First-principles data

amorphous In-Ga-Zn oxide (In:Ga:Zn = 1:2:1), Zn atom (bonded to 4 O at 1.92 to 2.05 Å), defect-free, quenched sample 4 by HSE06 on r2SCAN geometries (remark: such values missed their lab check; a learned potential made the glass) → ⁶⁷Zn NMR quadrupolar coupling parameter C_Q -21.5 MHz
single Ag atom on freestanding 1H-MoSe2 monolayer with an Se divacancy formed by removing the top and bottom Se atoms of one column by r2SCAN+rVV10 (remark: this method missed its lab check) → E_sheet + E_free atom − E_sheet+atom at the most stable site 2.50 eV, energy at the penetration transition state, referenced to the free atom 0.19 eV, E_f at the lowest-energy site (μ_Ag = bulk Ag) 0.67 eV, transition-state energy for passing through the sheet, relative to bulk Ag 3.36 eV, most favourable site energy, adatom on the perfect sheet taken as zero -1.65 eV, energy of the penetration transition state referenced to the adatom on the pristine sheet 1.04 eV